DFT results

Crystal; Symmetry; System; Theory; Remark; Result
V_O near the SiO2/polar-face 4H-SiC interface (model 3); -; 1.9 Å into the amorphous SiO2 from interface 1, the Si face, (0001), of 4H-SiC against SiO2, total charge 0, reaction: Si-Si + H2 → Si-H + H-Si; HISS; "one path at one site in one model; the reactants have a lower arrangement; not checked against measurements"; energy of the reaction-path starting point relative to the neutral site and H2 at infinite separation 0.10 eV
zinc-blende GaP; F-43m; O on P's site next to interstitial H, charge +2, Cs symmetry, local vibrational mode: the highest of 4, mainly a stretch of O-H; RPBE at r2SCAN's lattice; -; ω_harm (64-site cell, 1 k-point) 3493 cm⁻¹
O vacancy close to the o-Hf0.5Zr0.5O2(100)/a-Al2O3 heterointerface; -; depth 5.9 Å into o-Hf0.5Zr0.5O2 measured from interface 1, 1 Hf + 2 Zr coordination; hybrid DFT (HSE06); "one site in one model; the defect moves or rebonds away from this site"; "total spin magnetization in charge state +2 0.00 μ_B; shortest distance between neighboring atoms across the vacancy, Hf-Zr, charge state +2 3.43 Å"
2H-MoSe2; P63/mmc; interstitial Co; DD-RSH-CAM; -; "distance between Co and its nearest neighbor Se in the +2 charge state 2.33 Å; distance between Co and its nearest neighbor Se in the +1 charge state 2.30 Å; distance between Co and its nearest neighbor Se in the 0 charge state 2.30 Å; distance between Co and its nearest neighbor Se in the -1 charge state 2.36 Å"